{"compound": "Hg3(SeO4)(TeO3)2", "space_group": "P2_1", "method": "r²SCAN+rVV10", "G-modulus [GPa]": 16.8, "E [GPa]": 46.3, "lateral contraction ratio ν": 0.38, "density [g/cm³]": 7.60, "hydrostatic bulk modulus [GPa]": 60.0, "universal anisotropy index (5G_V/GR + KV/KR − 6)": 0.32}